DFT results

GdU2SbO4 (space group P4/mmm, #123) by r2SCAN meta-GGA -> magnetic moment per atom 0.00 μB/atom
ferric phosphate (space group Cc, #9) by r²SCANh -> r²SCANh bandgap E_g 3.94 eV, minimum direct gap minus fundamental gap from r2SCANh 0.02 eV
Sr2MnRuO6 (space group I4/m, #87) by HSE06 hybrid DFT -> magnetic moment per atom 0.00 μB/atom
KMn3O6 (space group Cmcm, #63) by r2SCAN meta-GGA -> atomic volume 13.9 A^3/atom
aluminium vanadate (space group I-4, #82) by HSE06 hybrid DFT -> theoretical band gap 5.01 eV
GdNiGe2 (space group Cmcm) by r2SCAN meta-GGA -> magnetic moment per atom 0.00 μB/atom
cubic perovskite potassium nickel trifluoride, transition: Néel by PBE force theorem, Monte Carlo -> Néel temperature from the magnetic force theorem 534 K; vs expt.: Néel temperature = 245 K (perovskite)
YNi5 (space group F-43m, #216) by GGA-PBE -> heat of formation -0.21 eV atom⁻¹; vs expt.: YNi5 (P6/mmm): formation enthalpy = -204 kJ/mol (298 K, aluminium solution calorimetry)
Li4Ag2Ga (space group Pmma, #51) by r²SCAN+rVV10 -> atomic volume 17.3 A^3/atom
BAsO3 (space group R3, #146) by r2SCAN meta-GGA -> atomic volume 19.4 A^3/atom
Th2OsCl2 (space group P-3m1, #164) by r²SCAN+rVV10 -> magnetic moment per atom 0.00 μB/atom
Gd2Zn2O2S3 (space group I-4m2, #119) by GGA-PBE -> atomic volume 18.4 A^3/atom
CsMnCl4 (space group P4/mbm) by r²SCAN+U fit to orders, Monte Carlo -> T_N (fit to magnetic configurations) 216 K
T-lanthanum cuprate (space group I4/mmm, #139) by r²SCAN linear response -> magnon bandwidth from linear-response theory 531 meV, θ_CW (linear response) -223 K, magnon velocity from linear response 173.5 km/s, T_N^MFA (linear response) 479 K
CoIr (space group P4/mmm, #123) by GGA-PBEsol -> heat of formation 0.03 eV atom⁻¹
Cu3BSe3 (space group R3c, #161) by r2SCAN meta-GGA -> mass density 5.45 g cm⁻³, atomisation energy per atom 3.70 eV atom⁻¹
maricite-type sodium manganese(II) phosphate by r²SCAN+U -> largest local moment 4.19 μ_B, net magnetization 0.00 T, energy by which FM order is favored over the best competing order -5 meV per magnetic atom
Li3Ni2O5 (space group C2, #5) by r²SCAN+U -> atomic volume 8.1 A^3/atom
Fe17Al12Si11 (space group P4/mmm) by r2SCAN meta-GGA -> atomic volume 11.1 A^3/atom
VCo2Cu (space group Fm-3m, #225) by r2SCAN meta-GGA -> mass density 8.46 g cm⁻³, decomposition energy ΔE_d (compound minus competing phases) 60 meV atom⁻¹, atomisation energy per atom 4.52 eV atom⁻¹, density of states at the Fermi energy 0.57 per eV per atom
DyRhSn (space group P-62m, #189) by GGA-PBE -> mass density 10.03 g cm⁻³, decomposition energy ΔE_d (compound minus competing phases) -97 meV atom⁻¹, density of states at the Fermi energy 0.67 per eV per atom
alpha-AuSe (space group C2/m) by HSE06 hybrid DFT -> theoretical band gap 0.00 eV; vs expt.: AuSe (β, C2/m): band gap = 0.7 eV (bulk)
WC (space group Fm-3m) by r2SCAN meta-GGA -> magnetic moment per atom 0.00 μB/atom
Lu3TlN (space group Pm-3m, #221) by r2SCAN meta-GGA -> shear modulus G 76 GPa, Young's modulus E 184 GPa